Simulation summary

Within r²SCAN, Mg2Ni2Sn (Immm, #71) is found to have a ⟨q_Bader⟩(Mg) of 1.57 e, a ⟨q_Bader⟩(Ni) of -1.24 e and a ⟨q_Bader⟩(Sn) of -0.66 e.
Within r²SCAN, LiIrIn2 (Fm-3m, #225) is found to have a ⟨q_Bader⟩(Li) of 0.86 e, a ⟨q_Bader⟩(Ir) of -1.58 e and a ⟨q_Bader⟩(In) of 0.36 e.
NH4Ni(HCO2)Cl2 (C2/c, #15) was studied in r2SCAN+U+rVV10, where its ⟨q_Bader⟩(N) equals -1.18 e, its ⟨q_Bader⟩(H) equals 0.42 e, its ⟨q_Bader⟩(Ni) equals 1.26 e, its ⟨q_Bader⟩(C) equals 1.69 e, its ⟨q_Bader⟩(O) equals -1.27 e and its ⟨q_Bader⟩(Cl) equals -0.67 e.
Within r²SCAN, Zr2Co2Ge (C2/c, #15) is found to have a ⟨q_Bader⟩(Zr) of 1.45 e, a ⟨q_Bader⟩(Co) of -1.03 e and a ⟨q_Bader⟩(Ge) of -0.85 e.
Pd3CuAl4 (P4/mmm, #123) was studied in r²SCAN, where its ⟨q_Bader⟩(Pd) equals -1.88 e, its ⟨q_Bader⟩(Cu) equals -1.26 e and its ⟨q_Bader⟩(Al) equals 1.72 e.
Within r2SCAN+rVV10, Au4I3Cl (Cmm2, #35) is found to have a ⟨q_Bader⟩(Au) of 0.11 e, a ⟨q_Bader⟩(I) of -0.02 e and a ⟨q_Bader⟩(Cl) of -0.38 e.
CuNbSe2 (P21/m) was studied in r²SCAN, where its ⟨q_Bader⟩(Cu) equals 0.35 e, its ⟨q_Bader⟩(Nb) equals 1.30 e and its ⟨q_Bader⟩(Se) equals -0.82 e.
Rb2Co3S4 (Ibam) was studied in r²SCAN, where its ⟨q_Bader⟩(Rb) equals 0.82 e, its ⟨q_Bader⟩(Co) equals 0.85 e and its ⟨q_Bader⟩(S) equals -1.05 e.